| crystal | system | method | remark | result |
|---|---|---|---|---|
| rutile cell of 16 TiO2 formula units with substitution of 1 Sc for Ti and 1 Cl for O | clamped single-domain crystal at 0 K, lowest-energy atomic arrangement found, optimized at zero stress, space group Cm, referred to ideal rutile axes a ≤ b | LDA | the same calculation in r2SCAN+rVV10 missed its lab check; the rutile cell can't hold a distortion that may lower it; the cell is polar, so this may be a frozen ferroelectric's response; undoped rutile TiO2 comes out much too soft | large-signal permittivity along c over ±1 MV/cm 157; change in c-axis polarization on applying 1 MV/cm along c with the stiffer polarity 13.52 μC cm⁻²; stored energy density at 1 MV/cm along c (stiffer field polarity) 6.60 J/cm³; polarization change ΔP from 0 to 1 MV/cm along the softer of the ±c directions 14.14 μC cm⁻²; U_stored (E = 1 MV/cm, E ∥ c, softer polarity) 6.99 J/cm³ |
| periodic (111) heterostructure of alternating CaTiO3 and CaZrO3 perovskite layers | period of 1 + 1 cation planes, relaxed to zero stress, P21/c, pseudocubic frame with a ≤ b ≤ c, mechanically clamped single-domain response at 0 K | r2SCAN+rVV10 with PBEsol's Born charges and ε∞ | this method missed its lab check; r2SCAN+rVV10 overestimates undoped CaTiO3's permittivity | finite-field dielectric constant along the stacking direction between ±1 MV/cm 54.1; out-of-plane polarisation induced by a field of 1 MV/cm 4.70 μC cm⁻²; stored energy density ∫E dP from 0 to 1 MV/cm normal to the layers 2.34 J/cm³ |